DFT results

Task: estimate the r2SCAN meta-GGA result for the Ta_{Sr} defect in orthorhombic Sr2MnCu3Ge4 (C222, no. 21) (1/6 substitution).
Answer: lattice constant a 5.842 angstrom, unit-cell parameter b 5.867 angstrom, lattice constant c 10.61 angstrom and relative change in mean atomic volume -3.486 %

Task: estimate the r2SCAN meta-GGA result for monoclinic ordered InP0.625As0.375 (Cm, no. 8).
Answer: lattice constant a 11.95 angstrom, unit-cell parameter b 8.462 angstrom and lattice constant c 10.36 angstrom